First-principles data

- otherwise chlorine-covered, 2×1-reconstructed (001) surface of silicon, reaction SiH3Cl(g) → SiH2Cl* + H* (dissociative adsorption) at the two atoms of one dimer (bare Si and bare Si), in-plane supercell area of 2.36 nm²: transition-state theory on HSE06-D3(BJ)//r2SCAN+rVV10 with a ωB97M-V cluster correction (remark: r2SCAN+rVV10 missed its lab check on barriers) log10 reaction rate (s⁻¹ per free site, from the gas, 1 Torr, 400 °C) 4.3, log10 reaction rate (s⁻¹ per free site, from the gas, 1 Torr, 600 °C) 3.8, log10 reaction rate (s⁻¹ per free site, from the gas, 1 Torr, 800 °C) 3.5, log10 reaction rate (s⁻¹ per free site, from the gas, 1 Torr, 1000 °C) 3.4, base-10 logarithm of the forward reaction rate constant (s⁻¹) from the adsorbed complex at 400 °C 10.6, base-10 logarithm of the forward reaction rate constant (s⁻¹) from the adsorbed complex at 600 °C 11.0
- OH-terminated α-quartz SiO2(0001) (geminal silanols, 9.7 OH/nm²), etch step (*O)Si(OH)3 + H2O(g) → *OH + Si(OH)4(g) (H2O breaking the last Si-O back bond, with a neighbouring group of the surface as the proton's relay; once the site has reacted with 1 H2O), simulation cell of 1.44 nm²: transition-state theory on RPBE//r2SCAN+rVV10 (remark: r2SCAN+rVV10 missed its lab check on barriers; a higher saddle may lie on the way) log10 reaction rate (s⁻¹ per free site, from gas, 1 Torr, 25 °C) -28.4, log10 reaction rate (s⁻¹ per free site, from gas, 1 Torr, 250 °C) -15.8, log10 reaction rate (s⁻¹ per free site, from gas, 1 Torr, 600 °C) -9.0, log10 k (k in s⁻¹, reaction from the adsorbed state, 25 °C) -21.3, log10 k (k in s⁻¹, reaction from the adsorbed state, 250 °C) -7.1